Formula	Case	Theory	Workfunction [eV]
naldrettite (Pd2Sb)	(010) surface plane, Sb-terminated, with Pd and Pd beneath	r2SCAN	4.73